First-principles data

DFT (r2SCAN) run on hexagonal Ti₃Ta₄W₃B₈C₄N₂ [#187] finished: net spin moment = 0.0 μ_B/atom
r²SCAN+rVV10 run on rhombohedral WFe₃Ge₄ [#146] finished: volume per atom = 14 Å3/atom
DFT (r2SCAN) run on tetragonal FeIr₈ [#139] finished: net spin moment = 0.2 μ_B/atom
r²SCAN+rVV10 run on tetragonal Mg₅Se₃ [#123] finished: mass density = 3.54 g/cm³, energy relative to the most stable decomposition products = 351 meV/atom, E_coh = 2.90 eV per atom, electronic density of states at the Fermi level N(EF) = 0.25 per eV per atom